With PBEsol, we obtain for ordered NbSe1.5Te0.5 in P-6m2, hexagonal (P3m1-type order, 15% pairs of dissimilar atoms) (remark: doubtful) a DOS near EF (about ±0.4 eV) of 0.732 states/eV per atom.
With PBE+D3(BJ), we obtain for NbW3S8 in P-6m2 (at 0.5 GPa) (remark: doubtful) a DOS near EF (about ±0.4 eV) of 0.186 states/eV per atom.
With r²SCAN, we obtain for Ge11Sn3 in Cm, monoclinic a DOS near EF (about ±0.4 eV) of 0.034 states/eV per atom.
With rev-vdW-DF2, we obtain for V2WMoTe8 in Pmm2 (-0.75% biaxial strain in the (010) plane) (remark: doubtful) a DOS near EF (about ±0.4 eV) of 0.549 states/eV per atom.
Calculations on ordered NbS0.5Se1.5 in P-6m2, hexagonal with RPBE (remark: doubtful) yield a DOS near EF (about ±0.4 eV) of 0.712 states/eV per atom.
Calculations on W2MoReS8 in P-6m2, hexagonal (1.5 GPa) with LDA yield a DOS near EF (about ±0.4 eV) of 0.297 states/eV per atom.
With GFN1-xTB (tight binding), we obtain for NbWS4 in P-3m1, trigonal a DOS near EF (about ±0.4 eV) of 0.495 states/eV per atom.
Calculations on TiTa5Ru6 in P2/m (at 3 GPa) with TPSS yield a DOS near EF (about ±0.4 eV) of 0.599 states/eV per atom.
With PBE, we obtain for IrNi7Si8 in Cm, monoclinic a DOS near EF (about ±0.4 eV) of 0.267 states/eV per atom.
With LDA, we obtain for CoZnO2 in Cm, monoclinic a DOS near EF (about ±0.4 eV) of 0.673 states/eV per atom and a largest local spin magnetic moment μ_spin of 2.070 μB.
Calculations on Fe3CoB4 in Pc, monoclinic with PBE yield a DOS near EF (about ±0.4 eV) of 0.686 states/eV per atom, a near-EF spin polarization of -57.45 % and a largest local spin magnetic moment μ_spin of 1.428 μB.
Calculations on Mo3VS8 in Imm2, orthorhombic with PBE+D3(BJ) yield a DOS near EF (about ±0.4 eV) of 0.243 states/eV per atom.